Cu (Fm-3m), randomly placed Br atoms on Cu sites, 2.9 per 100 lattice sites, atoms at rest, averaged over directions | LDA + Kubo-Greenwood on PBEsol geometries | residual resistivity ρ_0: 21.8 micro-ohm cm | ρ_res/c (c = defect concentration): 7.6 μΩ cm per % of sites
NiAl (nickel monoaluminide) (Pm-3m, #221), random substitution of aluminum by niobium, 6.1 per 100 lattice sites, i.e. 12% of the Al sublattice, ferromagnetic initialization, static lattice, directionally averaged, two-current model | LDA + Kubo-Greenwood on PBEsol geometries (remark: spin mixing could raise it) | residual resistivity ρ_0: 74.7 micro-ohm cm | ρ_res/c (c = defect concentration): 12 μΩ cm per % of sites
Ta (elemental tantalum) (Im-3m, #229), random substitution of tantalum by iodine, concentration of 6.0 per 100 host sites, no thermal vibrations, isotropic average | LDA + Kubo-Greenwood on PBEsol geometries | residual resistivity ρ_0: 41.7 micro-ohm cm | ρ_res/c (c = defect concentration): 7.0 μΩ cm per % of sites
Ru50Mo50 (amorphous), prepared by melt quenching, static atoms | PBEsol + Kubo-Greenwood (remark: the same calculation in r2SCAN missed its lab check on glasses; a learned potential made the glass) | residual resistivity ρ_0: 101 micro-ohm cm
NiSi (Pnma), randomly placed Sn atoms on Si sites, 12.0 per 100 lattice sites, or 24% of the Si sites, atoms at rest, averaged over directions | r²SCAN + Kubo-Greenwood on PBEsol geometries | residual resistivity ρ_0: 28.4 micro-ohm cm | ρ_res/c (c = defect concentration): 2.4 μΩ cm per % of sites
Ru48Al12O40 (amorphous), prepared by melt quenching, static atoms | PBEsol + Kubo-Greenwood (remark: the same calculation in r2SCAN missed its lab check on glasses; the true value may be far higher, owing to localization; its elements have begun to separate, so it may depend on the cell's size; a learned potential made the glass) | residual resistivity ρ_0: 291 micro-ohm cm
Ru (elemental ruthenium) (P63/mmc, #194), random substitution of ruthenium by niobium, concentration of 6.2 per 100 host sites, no thermal vibrations, isotropic average | PBEsol + Kubo-Greenwood | residual resistivity ρ_0: 16.1 micro-ohm cm | ρ_res/c (c = defect concentration): 2.6 μΩ cm per % of sites
CoSi (cobalt monosilicide) (P213, #198), random distribution of interstitial carbon, c = 6.2/100 per lattice site, FM starting guess, static ions, averaged over current directions, 1/ρ = 1/ρ_↑ + 1/ρ_↓ | PBEsol + Kubo-Greenwood (remark: not checked against measurements; spin mixing could raise it; unreliable and perhaps mostly an artifact, as the method gives even the perfect crystal a sizable resistivity; the host has few or slow carriers, so it may be off severalfold; the interstitials may not be on their most stable site; another site could change it twofold or more; a cell changed shape, which a film might not allow; not fully relaxed) | residual resistivity ρ_0: 368 micro-ohm cm | ρ_res/c (c = defect concentration): 59 μΩ cm per % of sites